Relaxed structures from a DFT study of N on O's site near the interface of amorphous HfO2 on amorphous InGaZn4O7

They can include metastable forms and reference structures, such as a clean host or a free molecule. Learned potentials proposed many of the starting structures, and made any amorphous part.

A periodic cell (Ga11Hf40In11NO156Zn44, charge +2, net moment 1 μB), relaxed in r2SCAN:
263
Lattice="11 0 0 0 11 0 0 0 26.5684" pbc="T T T"
O 4.412 8.52 0.146
O 0.026 7.05 0.548
O 2.983 6.353 0.644
In 1.531 2.444 0.942
O 9.764 9.434 0.879
O 6.77 8.916 0.997
Zn 7.402 7.071 1.174
Zn 0.211 10.695 1.163
O 6.222 5.525 1.292
Zn 5.93 1.784 1.477
O 1.231 4.413 1.469
Zn 2.91 8.268 1.505
O 1.937 9.886 1.478
In 8.043 10.44 1.641
O 5.181 10.971 1.586
Zn 4.473 5.928 1.998
O 10.89 1.507 2.062
Zn 10.213 7.849 2.192
O 7.831 1.394 2.311
Zn 3.343 10.98 2.254
O 2.674 1.793 2.545
O 5.386 3.262 2.557
O 8.922 4.081 2.688
Zn 6.953 4.331 2.703
Zn 5.588 9.053 2.671
Ga 9.324 2.318 2.807
O 8.472 7.22 2.794
O 4.266 7.719 2.887
Zn 1.475 5.137 3.208
O 3.455 5.37 3.605
O 0.142 6.492 3.636
O 7.094 9.928 3.615
Zn 0.999 1.817 3.769
In 3.765 3.195 3.787
O 10.297 9.164 3.907
O 4.063 10.486 4.048
In 9.061 5.687 4.14
Zn 5.839 0.236 4.396
O 1.733 3.507 4.441
O 9.989 1.847 4.542
O 7.104 4.865 4.615
O 2.22 8.329 4.554
Zn 8.286 8.742 4.585
Ga 3.61 6.974 4.654
Ga 0.435 7.935 4.763
Zn 10.203 10.914 4.762
O 5.077 2.036 5.026
O 1.315 0.265 5.106
Ga 2.773 9.986 5.197
Zn 6.418 3.341 5.493
O 8.302 7.173 5.682
O 5.081 7.364 5.693
Zn 1.076 4.684 5.917
O 10.08 4.947 5.866
Zn 9.599 3.055 6.133
Zn 6.548 6.125 6.101
O 8.915 10.325 6.099
O 2.434 6.085 6.224
O 6.044 10.824 6.382
Ga 1.215 1.346 6.648
O 0.129 7.91 6.568
O 7.805 2.393 6.722
Zn 5.393 8.962 6.731
Zn 4.714 1.281 6.771
Ga 7.73 0.475 6.932
O 0.506 2.998 6.924
O 5.362 4.479 6.861
O 3.319 9.451 6.904
In 9.487 6.565 7.337
O 2.885 1.105 7.385
Zn 10.272 9.545 7.398
Zn 3.733 5.285 7.485
Zn 2.011 7.665 7.55
O 0.07 0.334 7.679
O 7.638 5.513 7.959
O 6.37 8.333 8.334
In 6.59 3.651 8.418
O 5.248 2.01 8.499
Ga 2.679 10.455 8.467
O 7.726 0.265 8.742
Zn 0.661 3.887 8.721
O 10.716 5.574 8.731
O 3.488 6.907 8.825
O 9.425 8.375 8.75
O 1.425 9.12 8.801
O 2.624 4.151 8.866
Zn 3.332 2.361 9.194
Ga 0.234 0.935 9.426
Zn 4.648 8.36 9.423
Zn 5.756 0.537 9.618
In 6.746 6.461 9.59
O 4.201 10.25 9.592
O 2.041 0.787 9.809
O 10.669 2.608 9.794
In 7.731 9.342 9.782
O 5.343 4.905 10.009
In 10.963 8.951 10.331
Zn 8.271 1.366 10.401
O 7.366 3.13 10.398
In 3.285 5.522 10.433
O 10.109 10.883 10.372
Ga 10.292 5.93 10.459
O 6.053 8.002 10.835
O 8.437 6.139 10.864
O 4.071 2.108 11.028
O 0.558 7.112 11.076
O 6.914 10.982 11.08
Zn 5.569 3.366 11.348
O 8.944 8.873 11.492
In 3.316 10.997 11.51
Zn 8.416 4.286 11.614
Zn 10.759 2.643 11.749
O 10.413 4.566 11.717
O 1.577 9.797 11.912
O 2.274 4.608 12.055
O 3.706 6.889 12.091
Zn 2.071 7.962 12.184
Zn 9.397 10.646 12.222
O 9.072 1.617 12.264
Zn 2.726 2.686 12.368
Zn 8.289 7.397 12.533
Ga 5.162 7.959 12.529
O 4.688 9.742 12.576
O 1.005 1.833 12.945
Zn 6.356 10.789 12.915
Zn 0.566 5.461 13.053
O 5.13 4.023 13.151
O 3.679 0.948 13.438
O 6.525 7.045 13.401
O 8.172 4.131 13.541
Zn 3.478 5.149 13.581
O 6.52 1.626 13.748
Zn 1.034 10.877 13.663
Ga 8.245 2.299 13.815
O 1.369 7.134 13.785
Zn 6.476 5.104 13.939
O 9.523 6.698 13.887
O 10.188 9.995 13.859
Zn 10.735 8.151 14.302
O 7.124 9.6 14.263
O 2.929 3.229 14.378
Hf 4.779 2.24 14.635
O 10.917 4.296 14.627
Zn 4.055 10.265 14.578
O 4.479 8.217 14.735
Hf 1.109 2.702 14.948
O 2.16 9.736 14.878
O 9.286 1.548 15.138
Hf 9.275 5.289 15.334
Hf 8.701 10.361 15.32
O 3.089 5.772 15.412
Hf 2.548 7.731 15.431
Hf 6.461 7.853 15.497
O 0.949 0.866 15.575
O 7.245 5.913 15.584
O 4.734 0.69 15.983
O 5.066 3.761 16.019
O 8.415 8.387 16.106
O 8.181 3.789 16.205
O 0.603 8.003 16.166
O 7.498 0.493 16.509
O 10.188 10.056 16.603
O 1.796 3.299 16.783
Hf 1.263 10.296 16.834
Hf 3.361 4.599 17.04
O 5.38 6.588 17.005
O 5.832 9.118 16.989
O 9.803 6.074 17.137
Hf 8.716 2.084 17.152
O 2.865 8.783 17.212
Hf 6.57 4.735 17.332
Hf 9.999 8.099 17.411
Hf 5.811 0.073 17.615
O 10.223 3.541 18.027
O 1.886 0.705 18.084
Hf 4.46 7.946 18.173
O 10.113 1.067 18.281
O 7.21 2.836 18.274
O 2.966 6.221 18.265
Hf 0.862 2.316 18.519
O 4.855 4.296 18.469
O 0.237 9.436 18.644
O 7.654 5.754 18.724
O 7.484 0.256 18.982
O 8.716 8.671 18.952
O 4.708 9.88 18.971
O 4.998 1.481 19.117
O 2.286 3.8 19.161
Hf 9.511 5.084 19.156
O 0.349 6.898 19.452
Hf 9.371 10.636 19.545
O 5.649 7.479 19.844
Hf 4.146 3.215 20.004
Hf 1.923 5.695 19.985
Hf 7.228 1.962 20.201
Hf 1.054 8.784 20.322
O 8.646 3.603 20.353
Hf 7.635 7.756 20.356
Hf 4.288 0.031 20.495
O 0.556 2.018 20.545
O 2.826 7.621 20.542
O 2.351 10.348 20.549
O 10.944 4.675 20.726
O 8.992 1.143 20.841
O 8.953 6.434 20.926
O 5.868 3.294 21.025
O 10.87 10.352 21.062
O 3.261 1.715 21.195
O 3.486 4.854 21.22
O 6.13 0.536 21.332
O 8.316 9.545 21.339
Hf 4.629 7.591 21.637
Hf 9.946 2.8 21.663
Hf 1.524 0.732 21.835
O 4.623 9.569 21.932
O 0.019 8.082 22.082
O 1.474 6.01 22.232
O 6.602 8.069 22.247
O 5.819 5.723 22.259
Hf 10.392 6.005 22.254
O 7.838 2.415 22.702
Hf 6.555 10.16 22.684
Hf 6.372 3.724 22.935
N 7.01 5.69 22.918
Hf 9.878 9.908 22.85
O 10.763 1.073 22.995
O 1.231 3.295 22.973
O 1.778 9.74 23.049
O 9.678 4.377 23.105
Hf 2.715 4.527 23.095
O 3.66 7.272 23.368
Hf 1.613 7.743 23.458
O 4.425 3.45 23.611
O 8.255 10.829 23.648
O 2.29 1.06 23.834
O 8.921 8.181 23.777
O 5.751 0.787 24.128
Hf 7.132 7.348 24.294
O 0.064 6.726 24.454
Hf 0.537 2.264 24.636
O 6.093 9.044 24.553
Hf 7.731 1.439 24.743
O 10.837 9.655 24.72
O 2.474 5.609 24.795
Hf 4.074 1.868 24.924
O 7.254 3.611 24.948
Zn 9.172 4.038 24.971
Hf 1.898 10.381 25.029
O 9.558 2.028 25.153
O 5.647 6.145 25.195
O 2.192 8.368 25.302
Hf 3.903 7.063 25.488
O 0.003 4.061 25.635
Hf 9.984 8.057 25.645
O 2.395 2.897 25.655
O 3.718 10.994 25.752
O 8.277 6.987 25.952
O 0.87 0.791 26.139
Hf 5.543 10.124 26.246
Zn 6 4.422 26.252
O 7.284 0.315 26.36
O 5.207 2.601 26.365
Hf 1.124 5.555 26.383

A periodic cell (Ga11Hf40In11NO156Zn44, charge +1), relaxed in r2SCAN:
263
Lattice="11 0 0 0 11 0 0 0 26.5684" pbc="T T T"
O 4.421 8.52 0.083
O 2.944 6.368 0.648
O 10.953 7.06 0.562
In 1.494 2.452 0.929
O 6.786 8.92 0.902
O 9.731 9.44 0.878
Zn 7.373 7.068 1.124
Zn 0.178 10.695 1.155
O 6.208 5.518 1.335
Zn 5.91 1.736 1.428
Zn 2.907 8.288 1.442
O 1.915 9.891 1.426
O 1.184 4.42 1.459
O 5.165 10.917 1.519
In 8.002 10.456 1.604
Zn 4.451 5.954 1.984
O 10.871 1.504 2.065
Zn 10.179 7.864 2.202
Zn 3.337 10.987 2.192
O 7.813 1.387 2.332
O 2.649 1.792 2.522
O 5.389 3.204 2.549
Zn 5.561 9.08 2.531
O 8.907 4.073 2.695
Zn 6.932 4.303 2.716
Ga 9.306 2.31 2.814
O 8.434 7.216 2.784
O 4.248 7.746 2.86
Zn 1.465 5.137 3.193
O 3.447 5.377 3.595
O 0.124 6.484 3.645
O 7.056 9.909 3.579
Zn 0.991 1.809 3.765
In 3.757 3.182 3.762
O 10.278 9.154 3.905
O 4.015 10.531 4.025
In 9.044 5.679 4.132
Zn 5.811 0.209 4.384
O 1.727 3.505 4.431
O 9.976 1.844 4.548
Zn 8.236 8.695 4.511
O 7.09 4.851 4.626
Ga 3.608 6.993 4.623
O 2.205 8.331 4.555
Ga 0.42 7.93 4.766
Zn 10.167 10.906 4.755
O 5.055 2.035 5.032
O 1.286 0.262 5.109
Ga 2.756 9.996 5.186
Zn 6.396 3.332 5.503
O 8.286 7.169 5.673
O 5.066 7.361 5.688
Zn 1.064 4.679 5.908
O 10.064 4.944 5.866
Zn 9.583 3.052 6.134
Zn 6.533 6.12 6.1
O 8.896 10.333 6.105
O 2.413 6.083 6.231
O 6.026 10.821 6.376
O 0.112 7.915 6.571
Ga 1.194 1.338 6.652
O 7.789 2.392 6.734
Zn 5.378 8.957 6.733
Zn 4.694 1.277 6.772
Ga 7.709 0.473 6.937
O 0.493 2.995 6.925
O 5.353 4.484 6.875
O 3.306 9.456 6.896
In 9.475 6.564 7.333
O 2.867 1.103 7.389
Zn 10.24 9.548 7.394
Zn 3.716 5.288 7.484
Zn 2.003 7.665 7.547
O 0.063 0.325 7.696
O 7.633 5.512 7.965
O 6.357 8.33 8.335
In 6.579 3.648 8.429
O 5.235 2.006 8.502
Ga 2.673 10.454 8.472
O 7.707 0.26 8.749
Zn 0.654 3.886 8.722
O 10.705 5.574 8.732
O 3.484 6.905 8.829
O 9.413 8.375 8.755
O 1.427 9.112 8.812
O 2.617 4.15 8.877
Zn 3.325 2.36 9.207
Ga 0.232 0.933 9.441
Zn 4.642 8.358 9.435
Zn 5.75 0.537 9.629
In 6.745 6.459 9.599
O 4.196 10.249 9.597
O 2.041 0.786 9.819
O 10.668 2.607 9.804
In 7.719 9.34 9.795
O 5.343 4.902 10.021
In 10.956 8.951 10.336
Zn 8.267 1.362 10.425
O 7.364 3.126 10.408
In 3.285 5.526 10.444
O 10.101 10.886 10.385
Ga 10.288 5.927 10.463
O 6.057 8.002 10.84
O 8.434 6.132 10.875
O 4.076 2.107 11.041
O 0.55 7.112 11.083
O 6.91 10.987 11.096
Zn 5.573 3.372 11.373
In 3.317 0 11.532
O 8.942 8.867 11.499
Zn 8.416 4.279 11.633
O 10.415 4.564 11.72
Zn 10.758 2.639 11.765
O 1.576 9.801 11.918
O 2.28 4.619 12.068
O 3.708 6.904 12.086
Zn 2.069 7.968 12.198
Zn 9.388 10.64 12.239
O 9.071 1.617 12.294
Zn 2.736 2.695 12.375
Ga 5.167 7.96 12.543
Zn 8.303 7.391 12.552
O 4.696 9.74 12.573
O 1.024 1.83 12.938
Zn 6.348 10.805 12.937
Zn 0.553 5.475 13.065
O 5.139 4.036 13.171
O 6.534 7.05 13.413
O 3.719 0.937 13.466
O 8.174 4.128 13.556
Zn 3.473 5.147 13.613
Zn 1.029 10.873 13.679
O 6.525 1.636 13.777
O 1.377 7.138 13.797
Ga 8.255 2.299 13.863
O 9.536 6.677 13.902
O 10.19 9.987 13.865
Zn 6.481 5.108 13.976
Zn 10.729 8.143 14.34
O 7.145 9.612 14.265
O 2.947 3.222 14.365
O 10.918 4.289 14.616
Zn 4.057 10.264 14.604
Hf 4.79 2.252 14.673
O 4.484 8.229 14.749
O 2.159 9.731 14.889
Hf 1.122 2.712 14.954
O 9.292 1.545 15.182
Hf 8.717 10.373 15.344
Hf 9.274 5.26 15.356
O 3.099 5.774 15.439
Hf 2.547 7.728 15.455
Hf 6.49 7.873 15.505
O 0.965 0.873 15.561
O 7.269 5.927 15.601
O 4.739 0.714 16.031
O 5.098 3.781 16.059
O 8.435 8.396 16.12
O 8.144 3.768 16.214
O 0.609 7.974 16.183
O 7.496 0.493 16.531
O 10.219 10.049 16.593
O 1.82 3.329 16.758
Hf 1.281 10.324 16.852
O 5.407 6.61 17.004
O 5.848 9.147 16.981
Hf 3.39 4.625 17.112
O 9.784 6.076 17.145
Hf 8.704 2.083 17.242
O 2.867 8.817 17.23
Hf 6.592 4.758 17.371
Hf 10.036 8.112 17.456
Hf 5.832 0.103 17.649
O 10.23 3.524 17.92
O 1.926 0.749 18.055
Hf 4.481 7.964 18.16
O 10.165 1.077 18.294
O 2.99 6.263 18.284
O 7.281 2.974 18.39
Hf 0.901 2.361 18.493
O 4.914 4.335 18.512
O 0.238 9.487 18.647
O 7.673 5.891 18.803
O 8.671 8.733 18.94
O 7.563 0.439 18.999
O 4.801 9.873 19.009
O 5.01 1.502 19.14
O 2.409 3.812 19.084
Hf 9.614 5.09 19.133
O 0.396 6.966 19.316
Hf 9.393 10.68 19.595
O 5.567 7.371 19.821
Hf 4.185 3.223 20.039
Hf 1.872 5.692 20
Hf 7.643 7.56 20.189
Hf 1.087 8.787 20.309
Hf 7.31 2.065 20.358
O 8.746 3.699 20.401
O 0.151 4.513 20.384
Hf 4.363 0.028 20.537
O 0.716 1.967 20.504
O 2.429 10.326 20.548
O 2.763 7.582 20.691
O 9.205 6.515 20.794
O 9.116 1.264 20.883
O 10.954 10.401 21.035
O 5.883 3.421 21.071
O 6.206 0.524 21.345
O 3.35 1.698 21.258
O 3.412 4.861 21.255
O 8.439 9.644 21.367
Hf 10.207 2.928 21.557
Hf 4.686 7.548 21.661
Hf 1.603 0.699 21.85
O 4.684 9.537 21.948
O 6.712 8.068 22.048
O 0.053 8.158 22.072
O 1.221 5.95 22.297
O 5.799 5.935 22.62
Hf 10.045 6.327 22.597
Hf 6.664 10.069 22.619
O 7.642 2.38 22.733
N 7.331 5.619 22.723
Hf 9.947 9.984 22.806
O 1.182 3.212 22.904
O 10.806 1.018 22.991
Hf 6.344 3.869 23.012
O 9.76 4.403 23.036
Hf 2.606 4.535 23.085
O 1.799 9.744 23.072
O 3.616 7.213 23.362
Hf 1.63 7.724 23.424
O 4.35 3.467 23.616
O 8.978 7.876 23.641
O 8.279 10.743 23.721
O 2.289 1.044 23.86
O 5.711 0.646 24.235
Hf 7.048 7.122 24.162
O 6.11 8.924 24.446
Hf 0.513 2.23 24.625
O 0.077 6.751 24.55
Hf 7.694 1.438 24.675
O 10.785 9.602 24.711
O 2.438 5.583 24.815
Hf 4.041 1.861 24.898
Zn 9.162 4.012 24.893
O 7.248 3.602 24.993
O 9.534 2.016 25.094
Hf 1.882 10.352 25.058
O 5.612 6.058 25.261
O 2.178 8.342 25.289
Hf 3.887 7.029 25.478
O 2.353 2.874 25.647
O 10.983 4.058 25.606
Hf 9.908 8.05 25.666
O 3.68 10.981 25.771
O 8.204 6.962 25.882
O 0.821 0.773 26.132
Hf 5.56 10.123 26.078
Zn 5.971 4.378 26.312
O 7.247 0.366 26.363
O 5.147 2.598 26.365
Hf 1.073 5.574 26.369

A periodic cell (Ga11Hf40In11NO156Zn44, charge +2, net moment 1 μB), relaxed in r2SCAN:
263
Lattice="11 0 0 0 11 0 0 0 26.5684" pbc="T T T"
O 4.381 8.471 0.151
O 10.991 7.074 0.528
O 2.945 6.332 0.663
O 9.741 9.462 0.848
In 1.516 2.448 0.981
O 6.764 8.892 1.023
Zn 0.214 10.692 1.136
Zn 7.41 7.047 1.175
O 6.214 5.524 1.34
O 1.959 9.902 1.431
Zn 5.882 1.802 1.466
O 1.161 4.408 1.515
Zn 2.885 8.257 1.517
O 5.164 10.967 1.549
In 8.016 10.465 1.588
Zn 4.459 5.939 2.002
O 10.891 1.491 2.072
O 7.842 1.419 2.202
Zn 10.199 7.868 2.178
Zn 3.342 10.985 2.264
O 2.675 1.794 2.57
O 5.447 3.206 2.686
O 8.931 4.088 2.696
Zn 6.967 4.333 2.725
Zn 5.58 9.056 2.718
Ga 9.321 2.322 2.782
O 8.47 7.23 2.797
O 4.25 7.724 2.892
Zn 1.467 5.14 3.235
O 3.449 5.369 3.611
O 0.136 6.502 3.637
O 7.092 9.966 3.604
Zn 0.986 1.821 3.788
In 3.76 3.195 3.817
O 10.297 9.174 3.891
O 4.069 10.467 4.043
In 9.066 5.696 4.144
Zn 5.828 0.25 4.419
O 9.964 1.848 4.529
O 1.728 3.505 4.462
O 7.123 4.861 4.644
O 2.212 8.333 4.555
Zn 8.276 8.752 4.568
Ga 3.599 6.972 4.663
Ga 0.424 7.945 4.762
Zn 10.188 10.919 4.75
O 1.312 0.266 5.112
O 5.044 2.018 5.075
Ga 2.771 9.987 5.199
Zn 6.394 3.335 5.481
O 8.301 7.189 5.677
O 5.08 7.363 5.687
Zn 1.067 4.683 5.935
O 10.077 4.951 5.872
Zn 9.581 3.059 6.124
Zn 6.547 6.124 6.106
O 8.909 10.328 6.094
O 2.429 6.086 6.228
O 6.041 10.812 6.395
O 0.122 7.915 6.567
Ga 1.203 1.341 6.658
O 7.793 2.389 6.724
Zn 5.386 8.953 6.739
Zn 4.705 1.258 6.809
Ga 7.726 0.473 6.937
O 0.486 2.991 6.926
O 5.351 4.476 6.861
O 3.316 9.453 6.906
In 9.477 6.569 7.338
O 2.87 1.101 7.405
Zn 10.258 9.544 7.395
Zn 3.726 5.281 7.491
Zn 2.002 7.663 7.553
O 0.06 0.326 7.687
O 7.628 5.515 7.956
O 6.36 8.325 8.341
In 6.586 3.645 8.411
O 5.241 2.008 8.519
Ga 2.668 10.45 8.476
O 7.719 0.26 8.747
Zn 0.642 3.879 8.724
O 10.702 5.569 8.731
O 9.417 8.373 8.748
O 3.479 6.904 8.826
O 1.419 9.113 8.806
O 2.607 4.146 8.866
Zn 3.318 2.358 9.204
Ga 0.223 0.927 9.434
Zn 4.639 8.356 9.432
Zn 5.747 0.536 9.638
In 6.734 6.453 9.593
O 4.193 10.246 9.598
O 2.028 0.78 9.823
O 10.653 2.599 9.8
In 7.722 9.336 9.784
O 5.33 4.898 10.007
In 10.952 8.944 10.332
Zn 8.268 1.364 10.4
O 7.36 3.127 10.396
In 3.271 5.516 10.432
O 10.096 10.874 10.377
Ga 10.28 5.923 10.46
O 6.044 7.993 10.841
O 8.425 6.128 10.865
O 4.063 2.099 11.034
O 0.551 7.103 11.07
O 6.913 10.975 11.088
Zn 5.561 3.361 11.343
O 8.934 8.86 11.492
In 3.301 10.99 11.517
Zn 8.406 4.277 11.62
O 10.403 4.558 11.718
Zn 10.754 2.636 11.755
O 1.562 9.789 11.912
O 2.264 4.598 12.054
O 3.695 6.88 12.091
Zn 2.059 7.955 12.182
Zn 9.374 10.636 12.222
O 9.066 1.612 12.268
Zn 2.723 2.679 12.375
Zn 8.273 7.387 12.533
Ga 5.15 7.95 12.533
O 4.675 9.732 12.573
O 1.003 1.829 12.949
Zn 6.341 10.78 12.918
O 5.123 4.012 13.148
Zn 0.556 5.452 13.054
O 3.682 0.94 13.442
O 6.511 7.034 13.405
O 8.163 4.122 13.549
Zn 3.477 5.144 13.568
Zn 1.013 10.869 13.662
O 6.514 1.615 13.751
Ga 8.239 2.287 13.819
O 1.354 7.127 13.78
Zn 6.463 5.093 13.947
O 9.512 6.683 13.882
O 10.168 9.988 13.858
Zn 10.715 8.143 14.296
O 7.106 9.591 14.265
O 2.931 3.22 14.388
Hf 4.777 2.228 14.638
O 10.911 4.287 14.628
Zn 4.039 10.255 14.581
O 4.464 8.213 14.736
O 2.143 9.724 14.868
Hf 1.106 2.698 14.956
O 9.273 1.543 15.15
Hf 9.263 5.275 15.329
Hf 8.685 10.349 15.325
O 3.088 5.762 15.392
Hf 2.53 7.718 15.424
Hf 6.45 7.845 15.499
O 0.938 0.859 15.565
O 7.234 5.905 15.59
O 4.719 0.689 15.993
O 5.089 3.763 16.019
O 8.41 8.37 16.093
O 8.166 3.787 16.22
O 0.589 7.983 16.154
O 7.479 0.486 16.509
O 10.177 10.042 16.599
O 1.8 3.288 16.788
Hf 1.248 10.293 16.827
Hf 3.361 4.588 17.023
O 5.361 6.578 17.002
O 5.817 9.108 16.991
O 9.78 6.053 17.136
Hf 8.697 2.074 17.161
O 2.835 8.79 17.203
Hf 6.554 4.733 17.332
Hf 10.001 8.078 17.411
Hf 5.795 0.065 17.623
O 10.232 3.529 18.004
O 1.872 0.696 18.079
O 2.923 6.208 18.207
Hf 4.419 7.942 18.163
O 10.098 1.06 18.281
O 7.199 2.853 18.289
Hf 0.853 2.305 18.532
O 4.846 4.288 18.474
O 0.218 9.442 18.64
O 7.647 5.823 18.758
O 8.683 8.656 18.906
O 7.474 0.263 18.974
O 4.705 9.866 18.976
O 4.995 1.465 19.143
O 2.28 3.787 19.177
Hf 9.53 5.057 19.153
O 0.325 6.918 19.403
Hf 9.359 10.617 19.533
O 5.583 7.37 19.792
Hf 1.897 5.708 19.944
Hf 4.136 3.208 20.017
Hf 7.226 1.947 20.215
Hf 7.597 7.587 20.193
O 8.662 3.58 20.313
Hf 1.056 8.796 20.308
O 0.548 2.019 20.548
O 2.828 7.619 20.467
Hf 4.302 10.994 20.526
O 2.355 10.352 20.563
O 10.951 4.696 20.701
O 8.981 1.113 20.847
O 8.956 6.396 20.909
O 10.869 10.37 21.043
O 5.844 3.234 21.072
O 3.276 1.706 21.215
O 3.483 4.927 21.197
O 8.315 9.466 21.28
O 6.152 0.478 21.361
Hf 4.618 7.419 21.606
Hf 9.919 2.813 21.691
Hf 1.523 0.757 21.841
O 4.697 9.43 21.842
O 6.63 7.866 22.144
O 0 8.137 22.071
O 1.438 6.094 22.181
Hf 10.372 6.039 22.253
O 5.768 5.576 22.379
Hf 6.677 9.934 22.491
O 7.956 2.479 22.694
Hf 9.882 9.946 22.833
O 10.752 1.07 23
O 1.174 3.332 22.961
Hf 6.26 3.527 23.029
N 6.952 5.531 23.045
O 1.815 9.792 23.05
O 9.695 4.415 23.107
Hf 2.628 4.612 23.069
O 3.614 7.241 23.351
Hf 1.577 7.797 23.464
O 8.188 10.83 23.56
O 4.259 3.635 23.703
O 8.86 8.227 23.765
O 2.27 1.139 23.856
O 5.793 1.598 24.002
Hf 7.101 7.302 24.275
O 0.008 6.777 24.408
O 6.11 9.089 24.453
Hf 0.518 2.307 24.647
Hf 7.768 1.45 24.687
O 10.851 9.659 24.676
O 2.361 5.661 24.795
Hf 4.03 2.025 24.984
Zn 9.134 4.093 24.972
Hf 1.952 10.43 25.017
O 7.29 3.61 25.061
O 9.573 2.034 25.178
O 5.619 6.195 25.259
O 2.2 8.411 25.294
Hf 3.834 7.025 25.481
O 3.857 0.02 25.582
O 10.939 4.111 25.63
Hf 9.951 8.082 25.611
O 2.296 3.001 25.704
O 8.254 6.99 25.934
O 0.905 0.796 26.143
O 7.195 0.29 26.245
Zn 6.01 4.45 26.277
Hf 5.535 10.019 26.27
Hf 1.074 5.538 26.423
O 5.032 2.744 26.516
